Computed values

With PET-OMat-S (machine-learned potential), we obtain for Au2ZnSiTe4 [I-42m] a ΔH_f of -0.13 eV/atom.